Calculated properties

With PBEsol+DMFT, we obtain for Ru3Ba4LiO12 [#229] (remark: not the ground state) a largest lasting moment of a d shell in the paramagnet of 1.502 μB and a largest instantaneous moment of a d shell of 2.098 μB.

With PBEsol+DMFT, we obtain for a Mo-for-Fe substitution (Mo_Fe) in Pd3Fe [#194] (1/6 substitution) a largest lasting moment of a d shell in the paramagnet of 2.988 μB and a largest instantaneous moment of a d shell of 3.092 μB.

Calculations on a neutral Ni vacancy defect (Vac_Ni) in Ni3Pt4 [#146] (28-site supercell) with PBEsol+DMFT yield a largest lasting moment of a d shell in the paramagnet of 0.402 μB and a largest instantaneous moment of a d shell of 1.066 μB.

With PBEsol+DMFT, we obtain for NiPt4Ba2Ge3 [#115] a largest lasting moment of a d shell in the paramagnet of 0.448 μB and a largest instantaneous moment of a d shell of 1.020 μB.